Simulation summary

* manganese at the coincidence-lattice interface of copper (111) with the aluminum-terminated (0001) face of α-phase Al2O3, energetically preferred site, 0.72 nm² of interface per solute atom, 13:4 surface cells matched at 13.9°, mismatch strain of -4.2% and -4.2% taken up by Al2O3: r²SCAN (remark: an idealized interface, with no sites tried inside the Al2O3) shortest Mn-O distance from the solute 2.00 Å, shortest Mn-Cu distance from the solute 2.34 Å, shortest Mn-Al distance from the solute 2.73 Å, Bader charge of the Mn solute 1.10 e, Hirshfeld magnetic moment of the Mn solute 4.08 μB, Voronoi volume of the Mn solute 12.1 Å³